| compound | space group | method | average Bader volume of Hf [Å³] | average Bader volume of Ti [Å³] | average Bader volume of In [Å³] | average Bader volume of N [Å³] |
|---|---|---|---|---|---|---|
| Hf₄Ti₂In₃N₃ | C2/c, no. 15 | r²SCAN | 14.4 | 10.9 | 25.3 | 12.0 |